Simulation summary

Within DFT (r2SCAN), orthorhombic MnRh<sub>3</sub>Al<sub>4</sub> [Pmmm, No. 47] is found to have a plasma frequency of 2.22 eV, a square root of the mean-square Fermi velocity of 2.70 ×10⁵ m/s, a ρ·λ of 30.3 ×10⁻¹⁶ Ω m², a smallest intraband plasma frequency of 1.95 eV, a largest principal plasma frequency of 2.59 eV and an electrical resistivity times electron mean free path (ρ·λ) for transport along the best axis of 20.9 ×10⁻¹⁶ Ω m².